{"formula": "HgTe₁₋ₓSₓ (x = 0.629)", "sg": "F4̄3m", "case": "statistically disordered mixed crystal", "xc": "r2SCAN+rVV10", "mixing energy [meV/atom]": 18.2, "interaction parameter [eV per shared site]": 0.156, "density [g/cm³]": 7.78, "volume above Vegard's law [%]": -0.6}
{"formula": "Al17 N3 O21", "sg": "P1", "case": "carbon dopant on an oxygen site, site 1a at 0.15 0.9 0.17", "xc": "HSE06 hybrid DFT", "remark": "further charges may be stable", "transition level above valence band (0/-1) [eV]": 2.07, "transition level below conduction band (0/-1) [eV]": 3.80, "transition level above valence band (-1/-2) [eV]": 3.46, "transition level below conduction band (-1/-2) [eV]": 2.41}
{"formula": "LiInSe2", "sg": "Pna21", "case": "In on Li's site", "xc": "r2SCAN+rVV10 with HSE06 band edges", "unpaired electrons (charge +2)": 0.00, "unpaired electrons (charge +1)": 1, "unpaired electrons (charge 0)": 0.00}
{"formula": "FeₓMn₁₋ₓAl₆ (x = 0.25)", "sg": "Cmcm", "case": "statistically disordered mixed crystal", "xc": "r2SCAN meta-GGA", "volume [Å³/atom]": 15.0}
{"formula": "AuGeP", "sg": "C2", "case": "(100) surface, ending in P over Ge", "xc": "r2SCAN meta-GGA", "outer atoms move out from slab middle (P) [Å]": 0.06}
{"formula": "HfO2", "sg": "Pca21", "case": "Pd on Hf's site", "xc": "r2SCAN with HSE06 band edges", "unpaired electrons (charge +2)": 0.00, "unpaired electrons (charge +1)": 1, "unpaired electrons (charge 0)": 0.00, "unpaired electrons (charge -1)": 1, "unpaired electrons (charge -2)": 0.00, "unpaired electrons (charge -3)": 1}
{"formula": "URhIn", "sg": "P-62m", "case": "(11-21) surface, ending in RhIn over U and, on the other side, ending in 2 Rh over 2 U", "xc": "r2SCAN meta-GGA", "mean surface energy [J/m²]": 1.14, "mean tensile surface stress averaged over directions [N/m]": 1.0}
{"formula": "Fe3 Ge2 V2", "sg": "R3m", "case": "(011̄5) surface plane, outermost layer V, subsurface Fe and Ge, from the bulk band edges", "xc": "HSE06 hybrid DFT", "electron affinity [eV]": 3.18}
{"formula": "beta-Mg₂SiO₄", "case": "(010) surface plane, outermost layer half a layer of Mg, subsurface O", "xc": "r2SCAN meta-GGA", "outer atoms move out from slab middle (Mg) [Å]": 0.25}
{"formula": "wurtzite ZnSe", "sg": "P6₃mc", "case": "(213̄0) surface plane, outermost layer ZnSe, subsurface ZnSe, from the bulk band edges", "experimental value": "ZnSe (F-43m): ionisation energy = 6.82 eV (vacuum-cleaved surface)", "xc": "HSE06 hybrid DFT", "ionization energy [eV]": 6.25}
{"formula": "double perovskite Ba₂ScSbO₆", "case": "barium vacancy, in the growth that favours it most", "xc": "r2SCAN with HSE06 band edges", "remark": "further charges may be stable", "formation energy with Fermi level at valence band top (charge +2) [eV]": 4.75, "formation energy with Fermi level at valence band top (charge -1) [eV]": 4.89, "formation energy with Fermi level at valence band top (charge -2) [eV]": 5.65}
{"formula": "BaAgScSe3", "sg": "P21/m", "case": "Sr on Ag's site", "xc": "HSE06 hybrid DFT", "transition level above valence band (+1/0) [eV]": 1.39, "transition level below conduction band (+1/0) [eV]": 0.03}